* scheelite-type hafnium germanate: PET-MAD-S 1.6 (machine-learned potential) lattice thermal conductivity (κ_xx + κ_yy + κ_zz)/3 at 300 K 12.10 W/mK, in-plane (⊥ c) lattice thermal conductivity at 300 K 13.75 W/mK, c-axis lattice thermal conductivity at 300 K 8.809 W/mK, κ_l,avg (300 K, no isotope scattering) 12.23 W/mK
* chalcopyrite copper aluminum ditelluride, at 0.5 GPa: PET-OMAD-S (machine-learned potential) lattice thermal conductivity (κ_xx + κ_yy + κ_zz)/3 at 300 K 9.976 W/mK, in-plane (⊥ c) lattice thermal conductivity at 300 K 10.11 W/mK, c-axis lattice thermal conductivity at 300 K 9.716 W/mK, κ_l,avg (300 K, no isotope scattering) 10.18 W/mK [experiment: CuAlTe2 (chalcopyrite, I-42d) at ambient pressure: thermal conductivity 0.0325 W/(cm K), thermal conductivity 0.032 W/(cm K), or 3.2 W/(m K)]